Calculated properties

When Y2Ir2Cu (Immm) is calculated with DFT-r2SCAN, the longest distance from Y to its first shell of neighbours is 3.601 Å.